First-principles data

compound	space group	system	functional	remark	result	expt.
HfSrC3N6	R3	point defect La_Sr, substituted fraction x = 1/4	GGA-PBE	-	total magnetic moment per cell 1 μ_B; max. atomic spin moment m_s 0.155 μ_B	-
L12 FePd3	-	(111) surface, 11.0 Å thick film	GGA-PBEsol	-	max. atomic spin moment m_s 3.274 μ_B	-
Ag3LiCl4	C2/m	-	GGA-PBE	-	lattice parameter along the a axis 12.97 Å; unit-cell parameter b 3.879 Å; unit-cell edge length c 6.804 Å; density ρ 4.653 g/cm³; mean nearest-neighbour distance 2.708 Å; β (conventional cell) 100.1 degrees	-
ScSe (scandium monoselenide)	-	slab cut parallel to the (001) plane, thickness ≈ 8 Å, Pb substituted for the outermost Sc	GGA-PBEsol	-	computed VBM–CBM gap 0.00 eV	-
Cd3Nb	Pm-3m	-	GGA-PBEsol	-	lattice parameter along the a axis 4.231 Å; density ρ 9.431 g/cm³; mean nearest-neighbour distance 2.992 Å; smallest interatomic separation 2.992 Å	a = 4.215 Å (ordered Cu3Au type)
Pt4CuLa	Cmmm	-	GGA-PBEsol	-	average DOS within approximately ±0.4 eV of the Fermi level 0.617 states/eV per atom; energy of mixing ΔE_mix (reference states: LaCu5 and LaPt5, both in space group P6/mmm) -68.72 meV atom⁻¹	-
Fe3PtNi2	C2/m	-	GGA-PBE	-	average DOS within approximately ±0.4 eV of the Fermi level 0.994 states/eV per atom; spin polarization near the Fermi level -53.68 %; max. atomic spin moment m_s 2.716 μ_B; energy of mixing ΔE_mix (reference states: NiFe and PtFe, both in space group R-3m) -20.46 meV atom⁻¹	-
ordered Mg0.5Zn0.5S	R3m	(11-20) surface, 3.9 Å thick film	PET-OMAD-S (machine-learned potential)	-	specific surface energy 0.46 J/m^2	-
alpha-aluminum(III) oxide	-	(0001) surface, 4.4 Å thick film	r2SCAN+D4	doubtful: it includes the strain energy of another functional's geometry	specific surface energy 2.14 J/m^2	Al2O3 (R-3c): mean surface energy 1 J/m² (from equilibrium with liquid nickel, sessile drop)
ordered Ta0.25Nb0.75N	Pmm2	-	LDA	-	E_f -1.58 eV/atom	-
VTaNbC3	P3m1	neutral C interstitial, 24-atom cell	LDA	-	maximum host-atom displacement 0.554 Å	-
Rh2SbSe8	P-1	-	PET-OMAD-S (machine-learned potential)	-	mean atomic volume 21.0 A^3/atom	-